DFT results

Ga<sub>2</sub>PSb (#25) / SevenNet-0 (machine-learned potential) / mean atomic volume 24.8 Å3/atom
Tl<sub>3</sub>AsS<sub>3</sub> (#160) / DFT-PBEsol (remark: doubtful) / average electronic part of the relative permittivity 11.38 / n<sub>∞</sub> (orientational average) 3.373